DFT results

At the r2SCAN level, the (110) surface of Y4AgZn (P4/mmm) (7.5 Å film) shows a workfunction of 3.01 eV. According to PBEsol, a (100) film of MgHfBi (about 11 Å thick ({110} on the underlying tetragonal axes), with Cd for the outermost Mg) has a workfunction of 4.10 eV. At the r2SCAN level, the Ag2H2F5(010) surface (Immm) (9.6 Å thick) shows a workfunction of 7.31 eV. According to PBEsol, the V3C(110) surface (Cmcm) (8.4 Å thick) has a workfunction of 3.84 eV. According to HSE06, the C14 ZrV2(10-10) surface (4.5 Å thick) has a workfunction of 3.46 eV. At the vdW-DF-C09 level, the RuCuAl2(110) surface (Fm-3m) (4.2 Å thick) shows a workfunction of 4.35 eV. According to PBEsol, the TaAuAg(110) surface (P4/nmm) (8.1 Å thick) has a workfunction of 4.57 eV. At the PBEsol+SOC level, the (110) surface of Ti3Au5 (P4/mmm) (4.8 Å film) (remark: doubtful) shows a workfunction of 4.69 eV. According to r2SCAN, the TaPd3(100) surface (Pmmn) (6.8 Å thick) has a workfunction of 4.77 eV. At the r2SCAN level, the β-Ta2N(11-20) surface (7.9 Å thick) shows a workfunction of 3.92 eV. According to PBEsol, the (100) surface of RhAg2Zn5 (I4/mmm) (7.8 Å film) has a workfunction of 4.48 eV. According to r2SCAN, the CaMgIn(001) surface (P4/nmm) (16.4 Å thick) (remark: doubtful) has a workfunction of 2.91 eV.